Computed values

r²SCAN gives vacancy-mediated migration of Co in MoN in Pnma (replacing molybdenum, paired with a molybdenum vacancy, with b < c < a) (remark: this method missed its lab check; the perfect host can distort, which makes this less sure) an extrinsic diffusion activation energy (fixed vacancy concentration) of 2.26 eV.